formula & space group & system & method & result \\
\hline
Ba3 Cl2 I1 P3 Sr3 & Cm & under biaxial strain of -2.4% in the (001) plane & HSE06 hybrid DFT & lattice parameter along the a axis 7.734 Å; unit cell dimension b 13.39 Å; lattice constant c 8.221 Å; D_calc 3.965 g/cm3; ⟨dNN⟩ 3.081 Å; shortest bond length from Cl to its first coordination sphere 3.300 Å \\
Cd1 Li1 Na1 O2 & P3m1 & - & r2SCAN meta-GGA & lattice parameter along the a axis 3.383 Å; lattice constant c 6.235 Å; D_calc 4.686 g/cm3; ⟨dNN⟩ 2.141 Å \\